At the PBEsol level, HfO2: monoclinic HfO2 with 2 F and 1 Ti added, and 1 Hf and 1 O removed, structure 8775ad shows an energy from the start of 0.44 eV. At the PBEsol level, Si: silicon with 5 H added, structure 238e37 shows an energy from the start of 1.87 eV. At the PBEsol level, SiC: 4H-SiC with 2 N added and 3 C removed, in charge state +2, structure f37902 shows an energy from the start of -0.17 eV. According to PBEsol, GaN: GaN with 2 N added, in charge state +1, structure 9b385c has an energy from the start of -0.31 eV. According to PBEsol, Ru: the Ru(0001) surface with 1 F and 2 Ru added, structure 8b55b3 has an energy from the start of -0.54 eV. At the PBEsol level, α-quartz SiO2 after addition of 1 N and 2 H and removal of 1 O (configuration 143377) shows an energy from the start of -0.46 eV.